Simulation summary

- MnInAl2Zn2S8 [C2/m, no. 12]: BLYP (remark: doubtful: it includes the strain energy of another functional's geometry) energy of mixing from Zn2In3MnS8 and Zn2Al3MnS8 in the R-3m structure 12.59 meV/atom